When monoclinic RbMgInAs2 in C2/m is calculated with r2SCAN+rVV10 shifted to the HSE06 gap, the long-wavelength index of refraction is 2.76, the optical dielectric constant is 7.64, the 589 nm refractive index is 3.11, the long-wavelength birefringence is 0.273, the optical birefringence at 589 nm is 0.361 and the lowest photon energy with direct absorption coefficient α_dir ≥ 1 μm⁻¹ is 1.36 eV.

When tetragonal AgBiOS in P4/nmm is calculated with r2SCAN shifted to the HSE06 gap, the long-wavelength index of refraction is 2.96, the optical dielectric constant is 8.75, the 589 nm refractive index is 3.35, the long-wavelength birefringence is 0.103, the optical birefringence at 589 nm is 0.166 and the lowest photon energy with direct absorption coefficient α_dir ≥ 1 μm⁻¹ is 1.76 eV.

When rhombohedral Rb2TlScBr6 in R-3 is calculated with r2SCAN+rVV10 shifted to the HSE06 gap, the long-wavelength index of refraction is 1.86, the optical dielectric constant is 3.45, the 589 nm refractive index is 1.92, the long-wavelength birefringence is 0.037, the optical birefringence at 589 nm is 0.041 and the Abbe number (νd) is 19.

We ran r2SCAN shifted to the HSE06 gap on LaInTeO6 in P312 and found that its long-wavelength index of refraction is 1.87, its optical dielectric constant is 3.51, its 589 nm refractive index is 1.90, its long-wavelength birefringence is 0.028, its optical birefringence at 589 nm is 0.029 and its Abbe number (νd) is 43.